clean (111) surface of iridium, N atom (bonded to 2 C and Hf, and to Ir of the surface; one of 2 alike) of intact adsorbed Hf(NMe2)4, at a coverage of 0.98/nm² by RPBE ΔSCF on r2SCAN+rVV10 geometries (remark: not checked against measurements) => binding-energy shift ΔE_B of the N 1s level from that of N bound to 2 C and Hf in gaseous Hf[N(CH3)2]4 after addition of the adsorbate-free surface's work function φ 0.49 eV